First-principles data

At the RPBE ΔSCF on r²SCAN+rVV10 geometries level, a surface Rh atom (bonded to 9 Rh, and to N and Al of the adsorbate; 0.2 Å above the adsorbate-free surface's top heavy atom; one of 3 alike) beside intact adsorbed Al(NMe2)3 on pristine Rh(111) (adsorbed at a surface density of 1.01 × 10¹⁴ per cm²) (remark: its lab check passed, but had no case like this) shows a Rh 3d5/2 binding energy (referenced to the Fermi level, calibrated to one measured line) of 307.11 eV and a Rh 3d5/2 chemical shift referenced to the substrate's own Rh 3d5/2 line of -0.11 eV.